With PBEsol on r2SCAN+rVV10 geometries, we obtain for a zero-bias junction of w-Zn0.67Mg0.33O(0001) with N-terminated ZrN(111) on both sides (film thickness 8 cation planes, less abundant cation ordered in zigzag chains, rock-salt-structured ZrN strained in-plane to match the film, atomically sharp interfaces, single-domain state) (remark: not checked against measurements; an electrode reconstructed; a band edge is near the Fermi level in r2SCAN+rVV10, so carriers may spill into the film) an internal electric field along the film normal (positive along the polarization) of -3.1 MV/cm.
Calculations on a short-circuited metal-ferroelectric-metal capacitor with (001)-oriented Pca21 Hf0.5Zr0.5O2 and CoSi2(110) electrodes (abrupt-interface monodomain model, ordered alloy, film thickness of 8 cation sheets, CoSi2 in the fluorite structure epitaxially strained to the film, P vs. cubic fluorite) with PBEsol on r2SCAN+rVV10 geometries (remark: not checked against measurements) yield an internal electric field along the film normal (positive along the polarization) of 2.3 MV/cm.
Calculations on a ferroelectric Pca2_1 ZrO2(001) film sandwiched between W(110) electrodes under short-circuit conditions (8 cation planes thick, bcc W strained to fit the film, abrupt single-domain model, polarization counted from cubic fluorite, with 1/2 O added for each outermost cation at its top interface, polarized toward the top interface) with RPBE on r2SCAN+rVV10 geometries (remark: not checked against measurements) yield an internal electric field along the film normal (positive along the polarization) of -1.4 MV/cm.
With LDA on r2SCAN+rVV10 geometries, we obtain for a zero-bias junction of w-Al0.67Sc0.33N(0001) with Ti-terminated TiN(111) on both sides (8 cation planes thick, ordered alloy with zigzag chains of the rarer cation, rock-salt TiN strained to fit the film, abrupt single-domain model, with Hf in place of all the outermost cations at its top interface, polarized toward the top interface) (remark: not checked against measurements; the electrode is strained by up to 5.6%) an internal electric field along the film normal (positive along the polarization) of 1.8 MV/cm.
With PBEsol on r2SCAN+rVV10 geometries, we obtain for the V(001)/P4mm-PbZr0.5Ti0.5O3(001)/V(001) junction in short circuit (17 cation planes thick, ending in PbO, ordered alloy, bcc V strained to fit the film, single domain) (remark: not checked against measurements; the electrode is strained by up to 5.3%; an interface reacted) an internal electric field along the film normal (positive along the polarization) of -1.0 MV/cm.
With RPBE on r2SCAN+rVV10 geometries, we obtain for a shorted capacitor of polar (Pca21) ZrO2 (001) between N-ended TiN(111) electrodes (8 cation planes thick, rock-salt TiN strained to fit the film, abrupt single-domain model, polarization counted from cubic fluorite) (remark: not checked against measurements; an electrode reconstructed) an internal electric field along the film normal (positive along the polarization) of 8.9 MV/cm.
Calculations on a shorted capacitor of wurtzite Al0.67Sc0.33N (0001) on Pt(111) and under Au(111) (8 cation planes thick, ordered alloy with zigzag chains of the rarer cation, fcc Pt and fcc Au strained to fit the film, abrupt single-domain model, polarized toward the top interface) with LDA on r2SCAN+rVV10 geometries (remark: not checked against measurements) yield an internal electric field along the film normal (positive along the polarization) of -1.6 MV/cm.
With TASK on r2SCAN+rVV10 geometries, we obtain for an MFM capacitor at V = 0 (film: Pca21 Hf0.5Zr0.5O2 (001), both electrodes: RuO2 (100) with O termination) (8 cation planes thick, ordered alloy, rutile RuO2 strained to fit the film, abrupt single-domain model, polarization counted from cubic fluorite, with 1 O removed for each outermost cation at its top interface, polarized away from the top interface) (remark: not checked against measurements; an electrode reconstructed; sensitive to spin) an internal electric field along the film normal (positive along the polarization) of -2.1 MV/cm.